Simulation summary

compound; case; theory; Sn-N Wiberg bond order (bond to the leaving group); intrinsic atomic orbital charge on the central Sn [e]; intrinsic atomic orbital charge on the leaving N [e]
the second transition state in the aqueous cleavage of the Sn-N bond of SnF3-NHSn(OH)3 (a cluster model of the oxidised surface of a nitride of Sn) by H2O2 (keeping its O-O bond); "3 further explicit waters, etchant at 1 mol/L, a path on which the metal first binds the new group; at this point: H transfer"; ωB97M-V/SMD//B3LYP-D4; 0.43; 2.04; -0.95